* amorphous SiO2 between Mo(110) electrodes with 1.8 more O per nm², Mo atom (bonded to 1 C at 2.20 Å, 1 Si at 2.58 Å and 8 Mo at 2.58 to 3.19 Å; bonded to the added C; in the electrode's outer plane) at C on O's site (1.4 Å outside the electrode's outer plane) in a stack: r2SCAN ΔSCF (remark: atoms' shifts narrowly missed their lab check; one small model of the interface; the stack has a lower, rebuilt form) change in the same atom's Mo 3d binding energy on introducing the defect -0.24 eV
* cubic In₂O₃, native O interstitial neighboring a Mo substitutional on In (Oᵢ–Mo_In), charge +1, on the In site with 6 O at 2.13 to 2.23 Å, atom: Mo with 7 O at 1.80 to 2.41 Å, part of the defect: r2SCAN ΔSCF (remark: such values missed their lab check, which had only other elements; less sure, as charge may have moved towards the hole) ΔE_B(Mo 3d) relative to Mo_In (q = +3) -0.82 eV, final-state contribution to the Mo 3d core-level shift relative to Mo on the In site in charge state +3 -0.03 eV
* 2H-MoS₂, S monovacancy neighboring a Se substitutional on S (V_S–Se_S), 2H polytype, at the measured lattice, charge 0, atom: Mo with 4 S at 2.36 to 2.39 Å and 1 Se at 2.51 Å, 2.4 Å from the defect: PBEsol ΔSCF on r2SCAN geometries (remark: such values missed their lab check, which had only other elements) Mo 3d core-level shift relative to the perfect crystal -0.21 eV
* amorphous HfO2 on monolayer MoS2, Mo atom (bonded to 5 S at 2.38 to 2.40 Å and 1 Cl at 2.47 Å; bonded to the added Cl; 3.1 Å into the monolayer MoS2 from the interface) at Cl on S's site with added H (charge +1; spin moment 1 μB; 0.6 Å into the monolayer MoS2 from the interface) in a stack: r2SCAN ΔSCF on HSE06+D3(BJ) geometries (remark: atoms' shifts narrowly missed their lab check; one small model of the interface; the mean of any spin-split line) Mo 3d CLS referenced to the mean line inside the monolayer MoS₂ without the defect 0.06 eV